Calculated properties

At the r²SCAN level, W on Ga's site near the interface of amorphous SiO2 on amorphous InGaZnO4 (2.7 Å into the amorphous InGaZnO4 from interface 1) (remark: one site in one model; shallow levels aren't counted; includes a wider rearrangement of the stack) shows a Fermi-level-independent charge state in the band gap of amorphous InGaZnO4 of 3 e.